{"formula": "trigonal barium silicide", "sg": "P-3m1, No. 164", "case": "spin-orbit: if heavy", "xc": "r2SCAN meta-GGA", "logarithmic average phonon frequency ω_log in r2SCAN, including any spin-orbit correction [meV]": 21.3, "defect-free London length λ_L calculated with r2SCAN, including the spin-orbit correction if any [nm]": 66, "clean-limit coherence length (r2SCAN, with any SOC correction) [nm]": 6229, "electron–phonon coupling constant times mean square phonon energy (r2SCAN, including any spin–orbit correction) [meV²]": 253}
{"formula": "Bi2S3", "sg": "R-3m", "case": "carriers: holes, per-atom: 0.1", "xc": "r2SCAN meta-GGA", "superconducting critical temperature T_c at a hole concentration of 0.1 per atom in r2SCAN [K]": 3.6, "anisotropic T_c at a doping of 0.1 holes per atom (r2SCAN) [K]": 4.0, "EPC constant λ at a p-type doping level of 0.1 holes/atom (r2SCAN)": 0.64, "logarithmic average phonon frequency ω_log at 0.1 holes per atom in r2SCAN [meV]": 12.6}
{"formula": "half-Heusler ScPtSb", "xc": "HSE06 hybrid DFT", "total magnetic moment per atom [Bohr magnetons per atom]": 0.00}
{"formula": "Na1 Nb1 O6 Sb2", "sg": "Pa-3, No. 205", "xc": "r2SCAN+U", "K_0 [GPa]": 66}
{"formula": "Al5 Mn7 Ni4", "sg": "P4mm, No. 99", "xc": "r2SCAN meta-GGA", "cell volume per atom [Å³ per atom]": 12.8}
{"formula": "Ir1 P1 Te1", "sg": "Pbca, No. 61", "case": "temperature: 300", "xc": "Boltzmann equation in PET-MAD, on a structure that the potential relaxed and DFT didn't", "mean phonon thermal conductivity κ_ph at 300 K from the Peierls-Boltzmann equation with a learned interatomic potential [W/(m·K)]": 28.53, "largest eigenvalue of the κ_l tensor at 300 K (MLIP + BTE) [W/(m·K)]": 34.64, "lowest principal lattice thermal conductivity (LTC) at 300 K from a phonon BTE calculation with a machine learning potential (MLP) [W/(m·K)]": 20.75, "ratio of largest to smallest principal lattice thermal conductivity at 300 K from the phonon Boltzmann equation with a machine-learnt potential": 1.67, "average lattice thermal conductivity without isotope scattering at 300 K from the Boltzmann transport equation with a machine-learned interatomic potential [W/(m·K)]": 30.82, "relative coherence contribution to the lattice thermal conductivity at 300 K (BTE, machine-learned potential) [%]": 0.49}
{"formula": "In3AsSe3", "sg": "Cm", "xc": "Boltzmann equation in r2SCAN+rVV10", "coherence fraction κ_C/(κ_P + κ_C) at 300 K in vdW-corrected r2SCAN [%]": 3.00, "anisotropy factor κ_lat(max)/κ_lat(min) at T = 300 K from the BTE with the r2SCAN meta-GGA": 2.35, "smallest principal value of the lattice thermal conductivity tensor at 300 K from the Boltzmann transport equation with r²SCAN [W/(m·K)]": 1.47, "average frequency-normalised phonon broadening at 300 K from r2SCAN including dispersion interactions [%]": 1.9, "mean κ_lat at T = 300 K obtained by solving the phonon Boltzmann equation with r2SCAN force constants [W/(m·K)]": 2.32}
{"formula": "Co3 Fe3 Rh2", "sg": "P4/mmm, No. 123", "case": "(110)-oriented surface", "xc": "r2SCAN meta-GGA", "surface formation energy [J/m2]": 2.37}
{"formula": "ReB2-type ruthenium diboride", "sg": "P6₃/mmc, No. 194", "case": "(21-30)-oriented surface", "xc": "r2SCAN+rVV10", "surface formation energy [J/m2]": 3.01}
{"formula": "SrCu2SiTe4", "sg": "I-42m", "case": "temperature: 600, bands: hse06, carriers: electrons, doping: 19", "xc": "r2SCAN's bands fitted to HSE06's (with spin-orbit coupling)", "SOC-included HSE06 gap of the input bands [eV]": 1.14}
{"formula": "Bi14O14(TeO3)4Te3", "sg": "Fmm2", "case": "gap: G0W0, wavelength: 248, period: 100, width: 30, height: 150", "xc": "Meep, on r2SCAN+rVV10 with the gap of G0W0 from r2SCAN", "WGP extinction ratio at 248 nm [dB]": 52.7, "WGP transmittance at 248 nm [%]": 40}
{"formula": "CaMnO3", "sg": "R-3", "case": "(0001) surface", "xc": "r2SCAN+U", "surface formation energy [J/m2]": 0.88}
{"formula": "half-Heusler TaFeSb", "xc": "HSE06 hybrid DFT", "computed minimum vertical gap between the valence and conduction bands [eV]": 2.42}
{"formula": "Ca2 Hf3 O8", "sg": "C2/m, No. 12", "xc": "PBE0", "remark": "without LO-TO splitting", "highest-frequency Γ mode without LO–TO splitting [1/cm]": 665}
{"formula": "Ga1 In2 Na1 Se3", "sg": "Pnnm, No. 58", "xc": "r2SCAN with independent particles and HSE06's gap, at long wavelengths", "zero-frequency birefringence at the independent-particle level": 0.145, "independent-particle refractive index in the long-wavelength limit": 3.01}
{"formula": "yttrium(II) oxide (YO)", "sg": "Fm-3m, No. 225", "xc": "DFT (PBEsol)", "K_0 [GPa]": 158}
{"formula": "Al1 B2 Gd1 O6", "sg": "Ibam, No. 72", "xc": "r2SCAN meta-GGA", "remark": "the magnetic order is undecided", "total magnetic moment per atom [Bohr magnetons per atom]": 0.00}
{"formula": "diplatinum silicide (Pt₂Si)", "sg": "P-62m, No. 189", "case": "(10-11)-oriented surface", "xc": "r2SCAN meta-GGA", "surface formation energy [J/m2]": 1.58}
{"formula": "Mo1 O8 Ti1 W1", "sg": "P2₁, No. 4", "xc": "DD-r2SCANH with spin-orbit coupling", "computed E_gap [eV]": 3.44}
{"formula": "Mn5Fe3Si16", "sg": "Cm", "xc": "r2SCAN meta-GGA", "computed E_gap [eV]": 0.15}
{"formula": "Au4 O8 Si1", "sg": "I4₁/a, No. 88", "xc": "r2SCANh", "cell volume per atom [Å³ per atom]": 14.4}
{"formula": "beryllium diboride (BeB₂)", "sg": "P6/mmm, No. 191", "xc": "r2SCAN, from the Fermi surface", "average unscreened plasma frequency [eV]": 9.81}
{"formula": "O2 Sn1 Zn1", "sg": "C2/m, No. 12", "xc": "phonons at Γ and the response to a field (r2SCAN)", "total (electronic + ionic) dielectric constant passed to AMSET": 14.3, "effective polar optical phonon energy ħω_po [meV]": 47}
{"formula": "CuZn2ScO4", "sg": "P-3m1", "xc": "r2SCAN meta-GGA", "total magnetic moment per atom [Bohr magnetons per atom]": 0.00}
{"formula": "B6 Li1 Si11", "sg": "P-1, No. 2", "xc": "r2SCAN meta-GGA", "modulus of elasticity in shear [GPa]": 72, "Young's modulus E [GPa]": 172}
{"formula": "Al2 Ge2 Sr1", "sg": "P-3m1, No. 164", "xc": "r2SCAN+rVV10", "total magnetic moment per atom [Bohr magnetons per atom]": 0.00}
{"formula": "Cl3 O3 Ta2", "sg": "P4/mmm, No. 123", "case": "gap: G0W0, wavelength: 444, thickness: 500", "xc": "an independent-particle absorption spectrum (r2SCAN, shifted to G0W0's gap)", "computed absorption onset offset E_onset − E_g [eV]": 0.10, "refractive index n (λ = 444 nm)": 1.78, "birefringence at 444 nm": 0.111}
{"formula": "Ag2HgGeTe4", "sg": "I-4", "xc": "HSE06 hybrid DFT", "computed E_gap [eV]": 0.55}
{"formula": "Mo1 Nb4 Sn2 Ti1", "sg": "P-4m2, No. 115", "xc": "anisotropic Eliashberg theory in PBEsol", "superconducting critical temperature T_c (anisotropic Migdal–Eliashberg) [K]": 20.9}
{"formula": "C3 Sc2 Ta1", "sg": "Immm, No. 71", "xc": "r2SCAN meta-GGA", "E_form [eV per atom]": -0.68}
{"formula": "AlB3O6", "sg": "P63/m", "xc": "r2SCAN meta-GGA", "E_form [eV per atom]": -2.71}
{"formula": "Li1 Mn3 Te4", "sg": "P-43m, No. 215", "xc": "r2SCAN meta-GGA", "cell volume per atom [Å³ per atom]": 31.0}